Computed values

Co3Ag [I4/mmm]; EAM (force field); C44: 72.37 GPa; Voigt-Reuss-Hill Poisson ratio ν_VRH: 0.367
Pt2Si3C3Sn2 [P3m1]; DFT-PBE; DOS within ~0.4 eV of EF: 0.258 states/eV per atom
CoSi2 [R-3m], Pd substituting for Co, under -1% of biaxial strain in the (111) plane, 1 in 8; DFT-PBEsol; DOS within ~0.4 eV of EF: 0.313 states/eV per atom
IrS2 (iridium(IV) sulfide) [Pa-3], (001) facet, 11.3 Å film; DFT-PBEsol; work function φ: 5.1 eV